DFT results

With r2SCAN+U, we obtain for cesium iron pyrophosphate (P21/c) an average Bader charge of Cs of 0.91 e, an average Bader charge of Fe of 2.09 e, an average Bader charge of P of 3.88 e and an average Bader charge of O of -1.54 e.

Calculations on MgGeTeO6 (P-31c) with DFT-r2SCAN yield a bulk modulus K of 138 GPa.

Calculations on In2UI4Cl2 (C2/m) with r2SCAN+rVV10 yield a hole band mass in a direction inclined at 2° to [001] of 4.5 m_0, a b-axis hole effective mass of 7.9 m_0 and a m_h at 2° to the (100) plane normal of 38 m_0.

Calculations on SrZnSn (P63/mmc) with DFT-r2SCAN yield a plasma frequency of 1.24 eV, a square root of the mean-square Fermi velocity of 3.34 ×10⁵ m/s, a ρ·λ of 144 ×10⁻¹⁶ Ω m², a smallest intraband plasma frequency of 0.83 eV, a largest intraband plasma frequency of 1.40 eV and a resistivity scaling figure of merit ρλ for the best axis of 127 ×10⁻¹⁶ Ω m².

With r2SCAN+U, we obtain for MgCr2O6 (C2/m) a largest magnetic moment from the spin density integrated over an atomic sphere of 0.82 μB.

With DFT-HSE06, we obtain for SrPt2O4 (I41/a) a theoretical energy band gap of 0.00 eV.

Calculations on C12H20CuN12Na2O18 (P-1) with r2SCAN+rVV10 yield an elastic modulus c45 of -9.1 GPa, an elastic modulus c46 of 4.8 GPa and an elastic modulus c56 of -5.8 GPa.

With DFT-r2SCAN, we obtain for SrMgAg4Sn2 (R-3m) an average Bader volume of Sr of 20.2 Å3, an average Bader volume of Mg of 6.2 Å3, an average Bader volume of Ag of 24.5 Å3 and an average Bader volume of Sn of 27.4 Å3.

With r2SCAN with spin–orbit coupling, we obtain for W4Mn (I4/m) a MCA constant of -16.1 MJ/m³ and a magnetocrystalline anisotropy energy of -7.7 meV per magnetic atom.

With DFT-r2SCAN, we obtain for La2Ni2Zn (P4/mbm) an imaginary part of the interband dielectric function at 0.5 eV of 77, an imaginary part of the interband dielectric function at 0.75 eV of 58, an imaginary part of the interband dielectric function at 1 eV of 51, an imaginary part of the interband dielectric function at 1.25 eV of 30, an imaginary part of the interband dielectric function at 1.5 eV of 29 and an imaginary part of the interband dielectric function at 2 eV of 21.

Calculations on Y3Mg3PtCuAl (P-6) with DFT-r2SCAN yield a distance between the nearest magnesium and copper atoms of 2.70 angstrom, a distance between the nearest yttrium and platinum atoms of 2.92 angstrom and a distance between the nearest magnesium and aluminum atoms of 2.95 angstrom.

Calculations on La2NiAu3Al4 (P-4m2) with DFT-r2SCAN yield an average Bader volume of La of 22.0 Å3, an average Bader volume of Ni of 20.7 Å3, an average Bader volume of Au of 32.8 Å3 and an average Bader volume of Al of 9.4 Å3.

With DFT-r2SCAN, we obtain for LaYCo4P4 (P4/mmm) (remark: metallic, and in good metals electrons carry most of the heat) a Pugh's ratio B/G of 1.57, a longitudinal speed of sound of 6.11 km s⁻¹, a S-wave velocity V_S of 3.58 km s⁻¹, a Debye sound velocity v_D of 3.97 km s⁻¹, a θ_D of 481 K and a minimum lattice contribution to the thermal conductivity of 1.2 W/mK.

With DFT-r2SCAN, we obtain for La2Pd4AgAs3 (P-4m2) an occupation n_5d per La atom of 2.0, a lanthanum 5d band centre (filled states only, Fermi level at zero) of -2.65 eV, an occupation n_4f per La atom of 0.2, a lanthanum 4f band centre (filled states only, Fermi level at zero) of -2.00 eV, an occupation n_4d per Pd atom of 9.3 and a palladium 4d band centre (filled states only, Fermi level at zero) of -3.31 eV.

With DFT-r2SCAN, we obtain for Ca5MnN5 (Pbcm) a theoretical energy band gap of 1.13 eV.

With r2SCAN+rVV10, we obtain for Sr2SbAs2 (P4/mbm) a distance between the nearest antimony and arsenic atoms of 3.01 angstrom and a distance between the nearest strontium and arsenic atoms of 3.05 angstrom.

With DFT-r2SCAN, we obtain for Ca2PdAlO6 (P21/c) an unscreened Drude plasma frequency ħω_p of 1.63 eV, an opaque-surface solar absorptance α_sol of 76 %, a T_lum (film thickness 10 nm) of 68 %, a bandwidth of hyperbolic dispersion of 0.00 eV and a ⟨ε_2^inter⟩ (800–2500 nm) of 1.9.

With DFT-r2SCAN, we obtain for Cu5Ag2 (C2/m) a ⟨ε_2^inter⟩ (800–2500 nm) of 11.

With DFT-HSE06, we obtain for KVOF3 (Pnma) a theoretical energy band gap of 4.37 eV.

With r2SCAN+rVV10, we obtain for the 151Eu nuclear gamma resonance (NGR) spectrum of Sr3EuCl8 (I4/mmm) an isomeric shift of Eu referred to EuF3 of -14.9 mm/s and an electric quadrupole interaction parameter eQV_zz for europium of 0.00 mm/s.

Calculations on Ti3VC4 (Cmmm) with DFT-r2SCAN yield a rigidity modulus of 207 GPa, a tensile modulus of 498 GPa, a ν of 0.20, a density of 5.14 g/cm3, a bulk modulus under hydrostatic loading of 278 GPa and a universal anisotropic index of 0.01.

Calculations on V6RhGe (Pm-3) with DFT-r2SCAN yield an elastic modulus c11 of 374 GPa, an elastic modulus c12 of 132 GPa and an elastic modulus c44 of 87.1 GPa.

With DFT-r2SCAN, we obtain for BiOSe (I4/mmm) an average Bader charge of Bi of 1.75 e, an average Bader charge of O of -1.23 e and an average Bader charge of Se of -0.52 e.

With r2SCAN+rVV10, we obtain for ordered NaAlTe1.5S0.5 (C2) a ΔE(VB1–VB2) of 0.45 eV.